First-principles data

Q: What does r2SCAN+rVV10//rev-vdW-DF2 give for Ir(C2H4)2(acac) adsorbed on Ir(211) precovered with 1.6 acac per nm² (1.82 nm² cell, acac: acetylacetonate) (remark: the same calculation in rev-vdW-DF2 missed its lab check on clean surfaces; the layer has a lower arrangement that the search missed; the search may have missed a lower arrangement of the layer)?
A: The energy of adsorption (negative = exothermic) is -2.74 eV.

Task: estimate the r2SCAN+rVV10 result for Si$_{2}$Cl$_{6}$ adsorbed on the clean La$_{2}$O$_{3}$(0001) surface of the hexagonal phase (coverage 0.83 per nm², intact) (remark: not checked against measurements; at best metastable, as a reacted form is lower in r2SCAN+rVV10).
Answer: adsorption energy, defined as E(adsorbate/surface) − E(surface) − E(free adsorbate) -2.15 eV

Task: estimate the rev-vdW-DF2 result for adsorbed Ta(CH$_{3}$)$_{3}$Cl$_{2}$ on Si-terminated TaSi$_{2}$(10$\bar{1}$2) carrying 7.9 pre-adsorbed Cl per nm² (1.53 nm² cell) (remark: this method missed its lab check on clean surfaces; the surface itself rearranges; the layer rearranges into a lower form than its reference; may include a further rebuilding of the surface).
Answer: energy of adsorption (negative = exothermic) -0.42 eV

Task: estimate the optB88-vdW//rev-vdW-DF2 result for the MoI$_{4}$ adsorbate on the silicon-terminated (110) face of Mo$_{3}$Si already covered by 17.7 additional silicon atoms per square nanometer (1.35 nm² cell) (remark: the same calculation in rev-vdW-DF2 missed its lab check on clean surfaces; the surface itself rearranges; the search may have missed a lower arrangement of the layer).
Answer: energy of adsorption (negative = exothermic) -3.26 eV

Q: What does rev-vdW-DF2 give for AlH3(N(CH3)3) adsorbed on Al-terminated Al3Ti(110) precovered with 17.1 Al per nm² (1.4 nm² cell) (remark: this method missed its lab check on clean surfaces)?
A: The energy of adsorption (negative = exothermic) is -0.91 eV and the ΔΔE_ads vs. clean surface (positive = weaker binding) is 0.54 eV.

Task: estimate the RPBE//rev-vdW-DF2 result for SiHCl$_{3}$ on Si-terminated PtSi(011) (cell axes b < a < c) pre-covered with 5.1 F/nm² (1.58 nm² cell) (remark: the same calculation in rev-vdW-DF2 missed its lab check on clean surfaces).
Answer: energy of adsorption (negative = exothermic) 0.29 eV and ΔΔE_ads vs. clean surface (positive = weaker binding) 0.06 eV

Q: What does rev-vdW-DF2 give for CH$_{3}$CHCH$_{2}$ on the Sc/Si-terminated ScSi(010) surface (c < a < b setting) (remark: this method missed its lab check)?
A: The energy of adsorption (negative = exothermic) is -0.81 eV and the E$_{f}$ (vs. CH$_{4}$(g), H$_{2}$(g)) is 2.02 eV.

Task: estimate the r2SCAN+rVV10//rev-vdW-DF2 result for CH$_{3}$Br on a C54 TiSi$_{2}$(131) surface terminated by both Si and Ti atoms (indexed with a < b < c) (remark: the same calculation in rev-vdW-DF2 missed its lab check).
Answer: energy of adsorption (negative = exothermic) -1.06 eV and formation energy relative to CH$_{4}$(g), HBr(g) and H$_{2}$(g) -0.21 eV

Q: What does r2SCAN+rVV10 give for Me3Si-N(CH3)2 on the bare NiO(100) surface (coverage 0.73 per nm², intact) (remark: not checked against measurements; no Hubbard U)?
A: The adsorption energy, defined as E(adsorbate/surface) − E(surface) − E(free adsorbate) is -1.45 eV.

Task: estimate the rev-vdW-DF2 result for the Al(C$_{2}$H$_{5}$)$_{3}$/Al$_{3}$Sc(111) adsorption system (Al/Sc-terminated, 5.2 C$_{2}$H$_{5}$/nm² preadsorbed) (1.16 nm² cell) (remark: this method missed its lab check on clean surfaces).
Answer: energy of adsorption (negative = exothermic) -0.67 eV

Q: What does ωB97M-V//r2SCAN+rVV10 give for acetylacetone (enol) adsorbed on AlN(10-10), with one NH2 on each top Al and one H on each top N (coverage 1.08 per nm², intact) (remark: not checked against measurements; at best metastable, as a reacted form is lower in r2SCAN+rVV10)?
A: The adsorption energy, defined as E(adsorbate/surface) − E(surface) − E(free adsorbate) is -0.58 eV.

Q: What does optB88-vdW//rev-vdW-DF2 give for atomic Cl adsorbed on Si-terminated CoSi2(111) precovered with 2.7 Me-amd per nm² (1.49 nm² cell, Me-amd: N,N'-dimethylacetamidinate) (remark: the same calculation in rev-vdW-DF2 missed its lab check on clean surfaces; the layer rearranges into a lower form than its reference; the layer has a lower arrangement that the search missed)?
A: The energy of adsorption (negative = exothermic) is -3.77 eV.

Q: What does rev-vdW-DF2//r2SCAN+rVV10 give for W(CO)$_{6}$ on the GaN(0001) surface with 3/4 ML NH$_{2}$ and 1/4 ML NH$_{3}$ on the top Ga atoms (coverage 0.95 per nm², intact) (remark: not checked against measurements; the slab has an unscreened polarization field)?
A: The adsorption energy, defined as E(adsorbate/surface) − E(surface) − E(free adsorbate) is -0.36 eV.

Q: What does optB88-vdW//rev-vdW-DF2 give for Si$_{2}$Cl$_{6}$ on Co/Si-terminated CoSi(100) with preadsorbed acac (2.6 nm⁻²) (1.56 nm² cell, acac: acetylacetonate) (remark: the same calculation in rev-vdW-DF2 missed its lab check on clean surfaces)?
A: The energy of adsorption (negative = exothermic) is -0.76 eV.

Q: What does r2SCAN+rVV10 give for SiHMe3 adsorbed on aminated monoclinic HfO2(001), with 3.8 bridging NH2 and 3.8 bridging OH per nm² (coverage 0.95 per nm², intact) (remark: not checked against measurements; the surface is metastable, as it has a lower form)?
A: The adsorption energy, defined as E(adsorbate/surface) − E(surface) − E(free adsorbate) is -0.60 eV.

Q: What does ωB97M-V//r2SCAN+rVV10 give for BCl$_{3}$ on 1 ML Cl-capped Ge(111) (one Cl atop each top Ge) (coverage 0.80 per nm², intact) (remark: not checked against measurements)?
A: The adsorption energy, defined as E(adsorbate/surface) − E(surface) − E(free adsorbate) is -0.30 eV.

Q: What does rev-vdW-DF2 give for N$_{2}$H$_{4}$(ads) on clean Ta(110) (coverage 0.81 per nm², intact) (remark: the same calculation in r2SCAN+rVV10 missed its lab check)?
A: The adsorption energy, defined as E(adsorbate/surface) − E(surface) − E(free adsorbate) is -1.65 eV.

Q: What does rev-vdW-DF2 give for H$_{2}$O* on F-precovered Rh(111), 11.9 F nm⁻² (1.01 nm² cell) (remark: this method missed its lab check on clean surfaces)?
A: The energy of adsorption (negative = exothermic) is -1.51 eV and the ΔΔE_ads vs. clean surface (positive = weaker binding) is -1.00 eV.

Q: What does rev-vdW-DF2 give for SiH2(NHtBu)2 adsorbed on W(110), with half a layer of O in threefold hollows (2×1) (coverage 0.59 per nm², intact) (remark: not checked against measurements; at best metastable, as a reacted form is lower in r2SCAN+rVV10)?
A: The adsorption energy, defined as E(adsorbate/surface) − E(surface) − E(free adsorbate) is -1.25 eV.

Task: estimate the rev-vdW-DF2 result for (CH3)3CNH2 adsorbed on Mo(110) precovered with 2.3 (Cp) per nm² (1.75 nm² cell) (remark: this method missed its lab check on clean surfaces).
Answer: energy of adsorption (negative = exothermic) -1.05 eV

Task: estimate the r2SCAN+rVV10//rev-vdW-DF2 result for AlH2(EtCp) adsorbed on Al-terminated Ni2Al3(10-11) (remark: the same calculation in rev-vdW-DF2 missed its lab check; an adsorbate's ring lies on the surface, and has nearly left its metal).
Answer: energy of adsorption (negative = exothermic) -2.73 eV and reaction energy of formation from solid aluminum, gaseous CH$_{4}$ and gaseous H$_{2}$ 6.00 eV

Task: estimate the optB88-vdW//rev-vdW-DF2 result for Al(CH3CH(CH2)CH3)F2 adsorbed on Al/Ru-terminated RuAl(110) (remark: the same calculation in rev-vdW-DF2 missed its lab check).
Answer: energy of adsorption (negative = exothermic) -1.90 eV and energy of formation from Al(s), CH$_{4}$(g), HF(g) and H$_{2}$(g) -2.32 eV

Q: What does ωB97M-V//r2SCAN+rVV10 give for SiHMe3 adsorbed on bare β-Si3N4(0001) (coverage 0.67 per nm², intact) (remark: not checked against measurements; the surface is metastable, as it has a lower form; at best metastable, as a reacted form is lower in r2SCAN+rVV10)?
A: The adsorption energy, defined as E(adsorbate/surface) − E(surface) − E(free adsorbate) is -1.50 eV.

Task: estimate the vdW-DF2 result for TMGa adsorbed on the clean Au(111) surface (coverage 0.86 per nm², intact) (remark: the same calculation in r2SCAN+rVV10 missed its lab check; the real surface's reconstruction is left out; at best metastable, as a reacted form is lower in r2SCAN+rVV10).
Answer: adsorption energy, defined as E(adsorbate/surface) − E(surface) − E(free adsorbate) -0.50 eV

Task: estimate the r2SCAN+rVV10//rev-vdW-DF2 result for atomic Cl adsorbed on Si-terminated tetragonal WSi2(112) precovered with 14.5 O per nm² (1.24 nm² cell) (remark: the same calculation in rev-vdW-DF2 missed its lab check on clean surfaces; the surface itself rearranges; the layer rearranges into a higher form than its reference, and a lower one may exist; the layer has a lower arrangement that the search missed; may include a further rebuilding of the surface).
Answer: energy of adsorption (negative = exothermic) -4.00 eV and ΔΔE_ads vs. clean surface (positive = weaker binding) -0.07 eV

Q: What does rev-vdW-DF2 give for Ru/Si-terminated CsCl-type RuSi(110) precovered with 14.4 Si per nm², with SiCl$_{2}$ adsorbed (0.97 nm² cell) (remark: this method missed its lab check on clean surfaces; the surface itself rearranges)?
A: The energy of adsorption (negative = exothermic) is -1.76 eV and the ΔΔE_ads vs. clean surface (positive = weaker binding) is 0.78 eV.

Task: estimate the RPBE-D3//r2SCAN+rVV10 result for Pt(MeCp)Me3 adsorbed on fluorinated rutile SnO2(110), with 4.7 terminal F and 4.7 bridging F per nm² (coverage 0.78 per nm², intact) (remark: not checked against measurements; the gap nearly closes, so it's sensitive to the cell and method; depends on the slab's thickness).
Answer: adsorption energy, defined as E(adsorbate/surface) − E(surface) − E(free adsorbate) -1.37 eV

Q: What does optB88-vdW//rev-vdW-DF2 give for adsorbed AlH(CH$_{3}$)$_{2}$ on Al-terminated Al$_{3}$Ta(110) carrying 17.9 pre-adsorbed Ta per nm² (1.4 nm² cell) (remark: the same calculation in rev-vdW-DF2 missed its lab check on clean surfaces; it may split as it lands)?
A: The energy of adsorption (negative = exothermic) is -3.45 eV and the ΔΔE_ads vs. clean surface (positive = weaker binding) is -1.80 eV.

Q: What does r2SCAN+rVV10 give for AlMe2(OiPr) adsorbed on fluorinated bixbyite In2O3(111), with 3.4 bridging F per nm² (coverage 0.56 per nm², intact) (remark: not checked against measurements; counts from the monomer, though the vapour can be largely dimers; at best metastable, as a reacted form is lower in r2SCAN+rVV10)?
A: The adsorption energy, defined as E(adsorbate/surface) − E(surface) − E(free adsorbate) is -2.95 eV.

Task: estimate the r2SCAN+rVV10 result for SiMe3Cl adsorbed on 4H-SiC(000-1), with one H on each top C atom (coverage 1.02 per nm², intact) (remark: not checked against measurements).
Answer: adsorption energy, defined as E(adsorbate/surface) − E(surface) − E(free adsorbate) -0.35 eV

Q: What does optB88-vdW//rev-vdW-DF2 give for AlH3(N(CH3)3) adsorbed on Al-terminated γ-TiAl(110) precovered with 17.5 Al per nm² (1.37 nm² cell) (remark: the same calculation in rev-vdW-DF2 missed its lab check on clean surfaces)?
A: The energy of adsorption (negative = exothermic) is -1.29 eV and the ΔΔE_ads vs. clean surface (positive = weaker binding) is 0.53 eV.

Q: What does r2SCAN+rVV10//rev-vdW-DF2 give for Cu(dmap)2 adsorbed on Al-terminated θ-CuAl2(001) precovered with 5.5 C2H5 per nm² (1.83 nm² cell, dmap: 1-dimethylamino-2-propoxide) (remark: the same calculation in rev-vdW-DF2 missed its lab check on clean surfaces; the surface itself rearranges; the layer rearranges into a higher form than its reference, and a lower one may exist; an adsorbed state may be short-lived; it may split as it lands)?
A: The energy of adsorption (negative = exothermic) is -1.42 eV.